Simulation summary

Compound, Space group, Case, Method, γ_surf [J/m2]
RaSiF6, F-43m, (210) face, r²SCAN, 0.4